Calculated properties

formula  symmetry  system  method  remark  result
CdMnFe4O8  No. 216  temperature: 300, grain: 50, mass of: Cd, mass: 65.4  Boltzmann equation in r²SCAN+U, with Cd's mass set to 65.4  without scattering by spins  lattice thermal conductivity along the b axis at room temperature (BTE, r2SCAN+U) with the atomic mass of one element modified 11.81 W m-1 K-1; κ_ph ∥ c (300 K, phonon BTE, r2SCAN+U, mass of one atomic species changed) 11.81 W m-1 K-1; directionally averaged κ_L (300 K, 50 nm grains, r²SCAN+U phonon BTE, one element's mass modified) 4.66 W m-1 K-1
Ni2VO4F  P21/c  temperature: 300, mass of: V, mass: 74.9  Boltzmann equation in r²SCAN+U, with V's mass set to 74.9  without scattering by spins  lattice thermal conductivity along the b axis at room temperature (BTE, r2SCAN+U) with the atomic mass of one element modified 5.16 W m-1 K-1; κ_ph ∥ c (300 K, phonon BTE, r2SCAN+U, mass of one atomic species changed) 7.57 W m-1 K-1
SmMoO3  No. 62  temperature: 300, mass of: Sm, mass: 247.0  Boltzmann equation in r²SCAN+U, with Sm's mass set to 247  without scattering by spins  lattice thermal conductivity along the b axis at room temperature (BTE, r2SCAN+U) with the atomic mass of one element modified 4.43 W m-1 K-1; κ_ph ∥ c (300 K, phonon BTE, r2SCAN+U, mass of one atomic species changed) 3.51 W m-1 K-1
Mg3VO4  No. 221  temperature: 300, mass of: V, mass: 24.3  Boltzmann equation in r²SCAN+U, with V's mass set to 24.3  without scattering by spins  lattice thermal conductivity along the b axis at room temperature (BTE, r2SCAN+U) with the atomic mass of one element modified 45.44 W m-1 K-1; κ_ph ∥ c (300 K, phonon BTE, r2SCAN+U, mass of one atomic species changed) 45.44 W m-1 K-1
AlCr(BO3)2  R-3  temperature: 300, mass of: Al, mass: 52.0  Boltzmann equation in r²SCAN+U, with Al's mass set to 52  without scattering by spins  lattice thermal conductivity along the b axis at room temperature (BTE, r2SCAN+U) with the atomic mass of one element modified 36.13 W m-1 K-1; κ_ph ∥ c (300 K, phonon BTE, r2SCAN+U, mass of one atomic species changed) 31.44 W m-1 K-1
BaLu2MnO5  No. 62  temperature: 300, mass of: Ba, mass: 300.0  Boltzmann equation in r²SCAN+U, with Ba's mass set to 300  without scattering by spins  lattice thermal conductivity along the b axis at room temperature (BTE, r2SCAN+U) with the atomic mass of one element modified 3.19 W m-1 K-1; κ_ph ∥ c (300 K, phonon BTE, r2SCAN+U, mass of one atomic species changed) 2.62 W m-1 K-1
MnPdPt2O6  No. 65  temperature: 300, mass of: Pt, mass: 106.0  Boltzmann equation in r²SCAN+U, with Pt's mass set to 106  without scattering by spins  lattice thermal conductivity along the b axis at room temperature (BTE, r2SCAN+U) with the atomic mass of one element modified 21.59 W m-1 K-1; κ_ph ∥ c (300 K, phonon BTE, r2SCAN+U, mass of one atomic species changed) 36.24 W m-1 K-1
WMo2O6  No. 136  temperature: 300, mass of: W, mass: 96.0  Boltzmann equation in r²SCAN+U, with W's mass set to 96  without scattering by spins  lattice thermal conductivity along the b axis at room temperature (BTE, r2SCAN+U) with the atomic mass of one element modified 28.79 W m-1 K-1; κ_ph ∥ c (300 K, phonon BTE, r2SCAN+U, mass of one atomic species changed) 26.68 W m-1 K-1
Ba2FeWO6  No. 139  temperature: 300, mass of: Ba, mass: 226.0  Boltzmann equation in r²SCAN+U, with Ba's mass set to 226  without scattering by spins  lattice thermal conductivity along the b axis at room temperature (BTE, r2SCAN+U) with the atomic mass of one element modified 3.99 W m-1 K-1; κ_ph ∥ c (300 K, phonon BTE, r2SCAN+U, mass of one atomic species changed) 4.63 W m-1 K-1
MgV2O3  P-3m1  temperature: 300, mass of: Mg, mass: 50.9  Boltzmann equation in r²SCAN+U, with Mg's mass set to 50.9  without scattering by spins  lattice thermal conductivity along the b axis at room temperature (BTE, r2SCAN+U) with the atomic mass of one element modified 28.28 W m-1 K-1; κ_ph ∥ c (300 K, phonon BTE, r2SCAN+U, mass of one atomic species changed) 24.12 W m-1 K-1
trirutile Ta2VO6  -  temperature: 300, grain: 50, mass of: Ta, mass: 51.0  Boltzmann equation in r²SCAN+U, with Ta's mass set to 51  without scattering by spins  lattice thermal conductivity along the b axis at room temperature (BTE, r2SCAN+U) with the atomic mass of one element modified 11.11 W m-1 K-1; κ_ph ∥ c (300 K, phonon BTE, r2SCAN+U, mass of one atomic species changed) 10.65 W m-1 K-1; directionally averaged κ_L (300 K, 50 nm grains, r²SCAN+U phonon BTE, one element's mass modified) 6.13 W m-1 K-1
KAlV3O8  Cm  temperature: 300, mass of: K, mass: 85.5  Boltzmann equation in r²SCAN+U, with K's mass set to 85.5  without scattering by spins  lattice thermal conductivity along the b axis at room temperature (BTE, r2SCAN+U) with the atomic mass of one element modified 9.78 W m-1 K-1; κ_ph ∥ c (300 K, phonon BTE, r2SCAN+U, mass of one atomic species changed) 3.43 W m-1 K-1
Li2VO2Cl  No. 12  temperature: 300, mass of: Cl, mass: 19.0  Boltzmann equation in r²SCAN+U, with Cl's mass set to 19  without scattering by spins  lattice thermal conductivity along the b axis at room temperature (BTE, r2SCAN+U) with the atomic mass of one element modified 4.79 W m-1 K-1; κ_ph ∥ c (300 K, phonon BTE, r2SCAN+U, mass of one atomic species changed) 2.65 W m-1 K-1
GeV2O4  No. 227  temperature: 300, mass of: Ge, mass: 28.1  Boltzmann equation in r²SCAN+U, with Ge's mass set to 28.1  without scattering by spins  lattice thermal conductivity along the b axis at room temperature (BTE, r2SCAN+U) with the atomic mass of one element modified 44.04 W m-1 K-1; κ_ph ∥ c (300 K, phonon BTE, r2SCAN+U, mass of one atomic species changed) 44.04 W m-1 K-1